First-principles data

P42/nmc-phase ZrO2 whose cation sites are 6.25% Mg and whose O sites are 3.12% vacant, the vacancies compensating the dopant (stress-free, one quasi-random Zr30Mg2O62 cell) was studied in GGA-PBEsol (remark: the same calculation in r2SCAN+rVV10 missed its lab check), where its ΔE relative to the polar Pca2_1 phase equals -14.6 meV per formula unit. Within LDA, tetragonal (P42/nmc) HfO2 with Ta on 3.12% of the cation sites and N on 1.56% of the anion sites (stress-free, one quasi-random Hf31TaO63N cell) (remark: the same calculation in r2SCAN+rVV10 missed its lab check; the tetragonal cell is distorted, and is tetragonal only on average) is found to have a ΔE relative to the polar Pca2_1 phase of 71.3 meV per formula unit. the antipolar Pbca phase of Hf0.5Zr0.5O2 with 3.12% Ti substitution on the cation sublattice (stress-free, one quasi-random Zr16Hf15TiO64 cell) was studied in r²SCAN+rVV10 (remark: not checked against measurements), where its ΔE relative to the polar Pca2_1 phase equals -15.6 meV per formula unit. antipolar orthorhombic (Pbca) ZrO2 with Sc on 6.25% of the cation sites and F on 3.12% of the anion sites (stress-free, one quasi-random Zr30Sc2O62F2 cell) was studied in HSE06 on r²SCAN+rVV10 geometries (remark: not checked against measurements), where its ΔE relative to the polar Pca2_1 phase equals -6.2 meV per formula unit. non-polar orthorhombic (Pbcn) Hf0.5Zr0.5O2 with C on 6.25% of the cation sites (stress-free, one quasi-random Hf15Zr15C2O64 cell) was studied in GGA-PBEsol (remark: not checked against measurements), where its ΔE relative to the polar Pca2_1 phase equals 136.7 meV per formula unit. antipolar orthorhombic ZrO2 (Pbca) with 3.12 cat.% Al, 3.12 cat.% Gd and charge-compensating oxygen vacancies (1.56% of O sites) (stress-free, one quasi-random Zr30AlGdO63 cell) was studied in GGA-PBEsol (remark: not checked against measurements), where its ΔE relative to the polar Pca2_1 phase equals -11.2 meV per formula unit. Within HSE06 on r²SCAN+rVV10 geometries, Al:HfO2 in the non-polar Pbcn phase, with Al on 18.8% of cation sites and compensating V_O on 4.69% of O sites (stress-free, one quasi-random Hf26Al6O61 cell) (remark: not checked against measurements; the polar phase is strongly distorted) is found to have a ΔE relative to the polar Pca2_1 phase of -48.9 meV per formula unit. P21/c-phase HfO2 doped with tantalum (12.5% of cation sites), charge-balanced by cation vacancies (3.12% of cation sites) (stress-free, one quasi-random Hf27Ta4O64 cell) was studied in LDA (remark: not checked against measurements), where its ΔE relative to the polar Pca2_1 phase equals -53.0 meV per formula unit. Within LDA, P42/nmc-phase Hf0.5Zr0.5O2 whose cation sites are 3.12% Sr and whose O sites are 1.56% vacant, the vacancies compensating the dopant (stress-free, one quasi-random Zr16Hf15SrO63 cell) (remark: the same calculation in r2SCAN+rVV10 missed its lab check; the tetragonal cell is distorted, and is tetragonal only on average) is found to have a ΔE relative to the polar Pca2_1 phase of 24.7 meV per formula unit. antipolar o-HfO2 (Pbca) with 6.25% Co cation substitution compensated by 3.12% vacancies on the O sublattice (stress-free, one quasi-random Hf30Co2O62 cell) was studied in r²SCAN (remark: not checked against measurements), where its ΔE relative to the polar Pca2_1 phase equals -13.0 meV per formula unit. Within LDA, antipolar o-ZrO2 (Pbca) with 6.25% of cation sites occupied by La and 6.25% by Nb (stress-free, one quasi-random Zr28La2Nb2O64 cell) (remark: not checked against measurements) is found to have a ΔE relative to the polar Pca2_1 phase of -12.6 meV per formula unit. Y/Ta co-doped tetragonal HfO2 (P42/nmc) with 12.5% Y and 12.5% Ta on the cation sites (stress-free, one quasi-random Hf24Y4Ta4O64 cell) was studied in HSE06 on r²SCAN+rVV10 geometries (remark: the same calculation in r2SCAN+rVV10 missed its lab check), where its ΔE relative to the polar Pca2_1 phase equals 17.5 meV per formula unit. antipolar orthorhombic Hf0.5Zr0.5O2 (Pbca) with 3.12 cat.% La, 3.12 cat.% Al and charge-compensating oxygen vacancies (1.56% of O sites) (stress-free, one quasi-random Hf15Zr15LaAlO63 cell) was studied in HSE06 on r²SCAN+rVV10 geometries (remark: not checked against measurements), where its ΔE relative to the polar Pca2_1 phase equals -12.2 meV per formula unit. antipolar orthorhombic (Pbca) HfO2 with Mn on 9.38% of the cation sites and compensating vacancies on 4.69% of the O sites (stress-free, one quasi-random Hf29Mn3O61 cell) was studied in r²SCAN+rVV10 (remark: not checked against measurements; the polar phase is strongly distorted), where its ΔE relative to the polar Pca2_1 phase equals -9.6 meV per formula unit. Within r²SCAN, m-Hf0.5Zr0.5O2 (space group P21/c) with substitutional Y at 12.5% and Ce at 6.25% of cation sites plus charge-compensating vacancies at 3.12% of O sites (stress-free, one quasi-random Hf13Zr13Y4Ce2O62 cell) (remark: not checked against measurements; the polar phase is strongly distorted; a more distorted form of the stress-free polar phase is lower; the monoclinic phase is strongly distorted) is found to have a ΔE relative to the polar Pca2_1 phase of -17.2 meV per formula unit. tetragonal Hf0.5Zr0.5O2 in P42/nmc with Nb at 12.5% of the cation sites and cation vacancies at 3.12% of the cation sites for charge neutrality (stress-free, one quasi-random Zr14Hf13Nb4O64 cell) was studied in GGA-PBEsol (remark: the same calculation in r2SCAN+rVV10 missed its lab check; the tetragonal cell is distorted, and is tetragonal only on average), where its ΔE relative to the polar Pca2_1 phase equals 30.9 meV per formula unit. Within GGA-PBEsol, tetragonal HfO2 in P42/nmc with non-compensating O vacancies at 4.69% of the O sites (stress-free, Hf32O61 cell) (remark: the same calculation in r2SCAN+rVV10 missed its lab check) is found to have a ΔE relative to the polar Pca2_1 phase of 64.2 meV per formula unit. Within GGA-PBEsol, antipolar Pbca ZrO2 co-doped with 3.12% La on the cation sublattice and 1.56% F on the anion sublattice (stress-free, one quasi-random Zr31LaO63F cell) (remark: not checked against measurements) is found to have a ΔE relative to the polar Pca2_1 phase of -10.9 meV per formula unit. Ce-doped monoclinic Hf0.5Zr0.5O2 (P21/c) with 9.38% of cation sites substituted (stress-free, one quasi-random Zr15Hf14Ce3O64 cell) was studied in r²SCAN (remark: not checked against measurements), where its ΔE relative to the polar Pca2_1 phase equals -34.0 meV per formula unit. (Al, Ta) co-doped monoclinic HfO2 (P21/c) with 3.12% Al and 3.12% Ta on the cation sites (stress-free, one quasi-random Hf30AlTaO64 cell) was studied in r²SCAN (remark: not checked against measurements), where its ΔE relative to the polar Pca2_1 phase equals -64.5 meV per formula unit. Within GGA-PBEsol, tetragonal (P42/nmc) HfO2 with Sc on 18.8% of the cation sites and compensating vacancies on 4.69% of the O sites (stress-free, one quasi-random Hf26Sc6O61 cell) (remark: the same calculation in r2SCAN+rVV10 missed its lab check; the polar phase is strongly distorted; a more distorted form of the stress-free polar phase is lower; the tetragonal cell is distorted, and is tetragonal only on average; nearer to cubic than to tetragonal) is found to have a ΔE relative to the polar Pca2_1 phase of -35.2 meV per formula unit. Within r²SCAN, antipolar orthorhombic ZrO2 (Pbca) with 6.25 cat.% Gd, 6.25 cat.% Sc and charge-compensating oxygen vacancies (3.12% of O sites) (stress-free, one quasi-random Zr28Gd2Sc2O62 cell) (remark: not checked against measurements; a more distorted form of the stress-free polar phase is lower) is found to have a ΔE relative to the polar Pca2_1 phase of -3.5 meV per formula unit. Within LDA, tetragonal La:ZrO2 (space group P42/nmc) with 6.25% La on the cation sublattice, 1.56% compensating vacancies on the O sublattice and sequential dopant filling of adjacent cation layers perpendicular to the polar phase's c axis (stress-free, Zr30La2O63 cell) (remark: the same calculation in r2SCAN+rVV10 missed its lab check) is found to have a ΔE relative to the polar Pca2_1 phase of -21.6 meV per formula unit. Within r²SCAN+rVV10, antipolar orthorhombic (Pbca) ZrO2 with Ce on 12.5% of the cation sites (stress-free, one quasi-random Zr28Ce4O64 cell) (remark: not checked against measurements) is found to have a ΔE relative to the polar Pca2_1 phase of -4.6 meV per formula unit. Nb,N-codoped monoclinic ZrO2 (P21/c) with Nb on 12.5% of cation sites and N on 6.25% of anion sites (stress-free, one quasi-random Zr28Nb4O60N4 cell) was studied in HSE06 on r²SCAN+rVV10 geometries (remark: not checked against measurements), where its ΔE relative to the polar Pca2_1 phase equals -73.2 meV per formula unit. Within GGA-PBEsol, manganese-doped HfO2, monoclinic P21/c polymorph, 3.12% cation-site substitution, 1.56% of O sites vacant as compensation (stress-free, one quasi-random Hf31MnO63 cell) (remark: not checked against measurements) is found to have a ΔE relative to the polar Pca2_1 phase of -59.5 meV per formula unit. tetragonal (P42/nmc) HfO2 co-doped with Al on 12.5% and Ti on 6.25% of the cation sites, with compensating vacancies on 3.12% of the O sites (stress-free, one quasi-random Hf26Al4Ti2O62 cell) was studied in HSE06 on r²SCAN+rVV10 geometries (remark: the same calculation in r2SCAN+rVV10 missed its lab check; the polar phase is strongly distorted; the tetragonal cell is distorted, and is tetragonal only on average), where its ΔE relative to the polar Pca2_1 phase equals -50.0 meV per formula unit. Within HSE06 on r²SCAN+rVV10 geometries, Sc/Nb co-doped tetragonal HfO2 (P42/nmc) with 6.25% Sc and 6.25% Nb on the cation sites (stress-free, one quasi-random Hf28Sc2Nb2O64 cell) (remark: the same calculation in r2SCAN+rVV10 missed its lab check) is found to have a ΔE relative to the polar Pca2_1 phase of 61.7 meV per formula unit. Within r²SCAN, antipolar o-HfO2 (Pbca) with 12.5% of cation sites occupied by Ga and 12.5% by Nb (stress-free, one quasi-random Hf24Ga4Nb4O64 cell) (remark: not checked against measurements) is found to have a ΔE relative to the polar Pca2_1 phase of 21.3 meV per formula unit. Within HSE06 on r²SCAN+rVV10 geometries, antipolar orthorhombic (Pbca) HfO2 with Zr on 50% of the cation sites, with the dopants filling adjacent cation planes in turn, normal to the polar phase's a axis (stress-free, Hf16Zr16O64 cell) (remark: not checked against measurements) is found to have a ΔE relative to the polar Pca2_1 phase of -10.6 meV per formula unit. tetragonal (P42/nmc) ZrO2 with In on 3.12% of the cation sites and Ta on 3.12% of the cation sites (stress-free, one quasi-random Zr30InTaO64 cell) was studied in HSE06 on r²SCAN+rVV10 geometries (remark: the same calculation in r2SCAN+rVV10 missed its lab check), where its ΔE relative to the polar Pca2_1 phase equals 33.5 meV per formula unit. Lu/Nb co-doped tetragonal Hf0.5Zr0.5O2 (P42/nmc) with 12.5% Lu and 12.5% Nb on the cation sites (stress-free, one quasi-random Hf12Zr12Lu4Nb4O64 cell) was studied in LDA (remark: the same calculation in r2SCAN+rVV10 missed its lab check), where its ΔE relative to the polar Pca2_1 phase equals 6.3 meV per formula unit.